| Compound | Symmetry | Case | Functional | Remark | Surface energy [J/m²] |
|---|---|---|---|---|---|
| MoNi3 | Pmmn | (100) surface, 8.4 Å film | DFT (r2SCAN) | doubtful: it includes the strain energy of another functional's geometry | 2.48 |